Formula, Symmetry, Case, Functional, Total magnetic moment per cell [μ_B], Maximum local spin moment [μ_B]
BZO, I4/mcm, "Ti on the Ba site (Ti_Ba), 1 in 6", DFT-r2SCAN, 2, 1.207
rhombohedral indium(II) selenide, -, "Nb on the Se site (Nb_Se) (site 1 of 2), 1 in 14", BEEF-vdW, 1, 0.900
ilmenite-type zinc metatitanate, -, "In on the Zn site (In_Zn), 1 in 8", DFT (LDA), 0.998, 0.293
bromellite (beryllia), -, "Ni on the Be site (Ni_Be), 1 in 36", DFT-HSE06, 2, 1.680